## MgZn₂SSe₂ (P3m1)
PET-OMat-S (machine-learned potential) results
E_form: -0.71 eV atom⁻¹

## CrFe₃S₄ (P4̄3m)
optB88-vdW results
remark: doubtful: it includes the strain energy of another functional's geometry
E_form: -0.55 eV atom⁻¹

## TiPt₂Al (P4/mmm)
GGA-PBEsol results
E_form: -0.98 eV atom⁻¹

## MgAg₅P (P4/mmm)
MS-B86bl results
E_form: -0.01 eV atom⁻¹

## Be8HfTa3 (Fmmm)
LDA results
remark: doubtful: it includes the strain energy of another functional's geometry
E_form: -0.16 eV atom⁻¹

## rhombohedral Lu₆UO₁₂
r²SCAN results
E_form: -3.85 eV atom⁻¹

## SbPTe3 (C2/m)
HSE06+D3(BJ) results
remark: doubtful: it includes the strain energy of another functional's geometry
E_form: 0.07 eV atom⁻¹

## BaSrCoVO₆ (F4̄3m)
HSE results
remark: doubtful: it includes the strain energy of another functional's geometry
E_form: -2.39 eV atom⁻¹

## Ga₈Pb (I4/mmm)
SevenNet-l3i5 (machine-learned potential) results
E_form: 0.06 eV atom⁻¹

## MgTi₂O₄ (Fd3̄m)
LDA results
remark: doubtful: it includes the strain energy of another functional's geometry
E_form: -3.23 eV atom⁻¹

## Ca₅Au₄Ga (P4/mmm)
HSE results
remark: doubtful: it includes the strain energy of another functional's geometry
E_form: -0.65 eV atom⁻¹

## ordered RhAl₀.₆₂₅Ga₀.₃₇₅ (R3)
WC results
remark: doubtful: it includes the strain energy of another functional's geometry
E_form: -0.81 eV atom⁻¹

## ZrW₂O₈ (P3̄m1)
rev-vdW-DF2 results
E_form: -2.59 eV atom⁻¹

## MoPt₃Se₅Te₃ (P3m1)
vdW-DF-cx results
remark: doubtful: it includes the strain energy of another functional's geometry
E_form: -0.21 eV atom⁻¹

## ScAgSi (P6̄2m)
MACE-MPA-0 (machine-learned potential) results
E_form: -0.53 eV atom⁻¹

## K₂LiAgBr₂Cl₂ (Pmm2)
vdW-DF3-opt1 results
remark: doubtful: it includes the strain energy of another functional's geometry
E_form: -1.62 eV atom⁻¹